First-principles data

gas-phase dissociation ZrCpMe2⁻ → ZrMe2 + Cp⁻ by ωB97M-V//ωB97X-D3(BJ) (remark: not checked against measurements; a ground state's spin is unsure) -> dissociation energy at 0 K 3.14 eV